First-principles data

r²SCAN ΔSCF on r²SCAN+rVV10 geometries run on clean wz-ZnO(101̄0) surface, Mo atom (bonded to 2 O and 2 Cl, and to O of the surface) of intact adsorbed MoO2Cl2, adsorption density 0.75 nm⁻² (remark: not checked against measurements; partly dissociated, with a bond stretched by over 18%; at best metastable, as a reacted form is lower; less sure for a transition metal in a compound) finished: ΔE_initial(Mo 3d5/2) relative to Mo bonded to 2 O and 2 Cl in MoO₂Cl₂(g) = -0.06 eV